Simulation summary

monoclinic La2S6Tl3Tm in C2/m was studied in HSE06 hybrid DFT (remark: 4f levels left out), where its calculated minimum direct band gap equals 2.64 eV, its calculated Eg^SOC equals 2.23 eV and its calculated spin-orbit-corrected direct band-gap energy equals 2.52 eV.
Within HSE06 hybrid DFT, orthorhombic Nb2S7Sb2 in Imm2 is found to have a calculated minimum direct band gap of 1.03 eV, a calculated Eg^SOC of 0.79 eV and a calculated spin-orbit-corrected direct band-gap energy of 0.99 eV.
YRhO3 in Cmcm was studied in HSE06 hybrid DFT, where its calculated minimum direct band gap equals 3.10 eV and its calculated Eg^SOC equals 3.04 eV.
Within HSE06 hybrid DFT, triclinic C32H30N4O10 in P-1 is found to have a calculated minimum direct band gap of 3.79 eV and a calculated Eg^SOC of 3.70 eV.
orthorhombic FI2La2N in Ibam was studied in HSE06 hybrid DFT, where its calculated minimum direct band gap equals 3.67 eV, its calculated Eg^SOC equals 3.48 eV and its calculated spin-orbit-corrected direct band-gap energy equals 3.48 eV.
tetragonal BiF8LiPb in I-4 was studied in HSE06 hybrid DFT, where its calculated minimum direct band gap equals 4.07 eV, its calculated Eg^SOC equals 4.03 eV and its calculated spin-orbit-corrected direct band-gap energy equals 4.03 eV.
Within HSE06 hybrid DFT, tetragonal PdRuSb2Zr2 in I-42d is found to have a calculated minimum direct band gap of 1.47 eV, a calculated Eg^SOC of 1.14 eV and a calculated spin-orbit-corrected direct band-gap energy of 1.42 eV.
Within HSE06 hybrid DFT, monoclinic DyN4Sm2Y in P2/m (remark: 4f levels left out) is found to have a calculated minimum direct band gap of 0.78 eV.
cubic Ba2O6SrU in Fm-3m was studied in HSE06 hybrid DFT, where its calculated minimum direct band gap equals 4.23 eV, its calculated Eg^SOC equals 3.87 eV and its calculated spin-orbit-corrected direct band-gap energy equals 3.89 eV.
Within HSE06 hybrid DFT, orthorhombic FO3RbSe in Pnma is found to have a calculated minimum direct band gap of 5.69 eV and a calculated Eg^SOC of 5.67 eV.
orthorhombic NaRbSe3 in Cmc21 was studied in HSE06 hybrid DFT, where its calculated minimum direct band gap equals 1.88 eV and its calculated Eg^SOC equals 1.76 eV.
hexagonal HPuS in P-6m2 was studied in HSE06 hybrid DFT, where its calculated minimum direct band gap equals 1.09 eV.